Computed values

When TiGa2Al [I-4m2] is calculated with SevenNet-l3i5 (machine-learned potential), the C44 is 39.56 GPa, the ν_VRH is 0.350, the vL (polycrystal) is 5.326 km/s, the transverse sound velocity vt of the polycrystalline aggregate is 2.555 km/s and the elastic-constant Debye temperature TD is 339.7 K. When NaICl6 [R-3] is calculated with PET-MAD-S 1.6+D3(BJ) (machine-learned potential), the C44 is 9.90 GPa, the ν_VRH is 0.278, the vL (polycrystal) is 3.144 km/s, the transverse sound velocity vt of the polycrystalline aggregate is 1.743 km/s and the elastic-constant Debye temperature TD is 192.4 K.